Calculated properties

| crystal | space group | system | method | remark | result |
|---|---|---|---|---|---|
| Sb3AsSe3 | R3m, #160 | -2.4% [1-100] uniaxial strain | LDA | - | theoretical minimum direct band gap 1.025 eV |
| V3GaO6 | R3, #146 | - | PBE | - | atomic volume 21.0 Å^3/atom |
| CdI2-type HfSe2 | - | +1.6% [11-20] uniaxial strain | PBE+D3(BJ) | - | elastic strain energy 2.065 meV/atom; uniaxial normal stress (compression negative) 1.732 GPa |
| LaAs3O8 | Cm | at 3 GPa | WC | - | hole conductivity effective mass (directional harmonic mean) 1.757 m0 |
| In3PAs2 | I-4m2 | - | PET-OMAD-S (machine-learned potential) | without LO-TO splitting | top zone-centre optical mode 300 cm-1 |
| HfPtSi | F-43m | - | r2SCAN | - | second-order elastic constant C44 90.44 GPa |
| Pb4S3Se | R-3m, #166 | -2.4% [0001] uniaxial strain | PET-MAD-S 1.6 (machine-learned potential) | - | wavenumber of the lowest-lying optical phonon at the Brillouin zone centre (negative if imaginary) 34.70 cm-1 |
| MnCoB2 | Pmn21, #31 | +2.4% [001] uniaxial strain | PBE | - | longest B–neighbour distance in the first coordination sphere 1.818 angstrom; mean strain normal to the load axis -0.692 % |